Calculated properties

lone Mn ad-atom on Ti(0001) | DFT (PBEsol) (remark: the program warned about an electronic state; functionals disagree on its spin) | nearest-neighbor Ti distance at the lowest-energy site 2.22 angstrom | height above the topmost atom of the clean surface at the most stable adsorption site 1.41 angstrom | adatom spin moment magnitude (Hirshfeld) at the preferred adsorption site 0.08 μB